[HSEsol] SrCa3Cu4 intermetallic [P3m1, no. 156]: calculated band gap = 0.00 eV
[evGW0@PBEsol] B2SbAs [Cm, no. 8], ordering with Cm symmetry, 44% of pairs unlike: calculated band gap = 1.15 eV
[HSE06] Ti2PtCuAl2 intermetallic [P-6m2, no. 187], -0.8% uniaxial strain parallel to [1-100]: calculated band gap = 0.00 eV
[DD-r2SCANH] AgC5N6H3 [P21/c, no. 14], -1.2% uniaxial strain parallel to [001]: calculated band gap = 3.89 eV
[HSE06] CaLaInSn intermetallic [Amm2, no. 38]: calculated band gap = 0.00 eV
[r2SCAN+D3(BJ)] Sn3Se5Te [Cm, no. 8]: calculated band gap = 0.00 eV
[HSE06] MgHg2Be2Se5 [I-4m2]: calculated band gap = 1.70 eV
[MS-PBEl] Ba2ScMoO6 [Fm-3m]: calculated band gap = 0.00 eV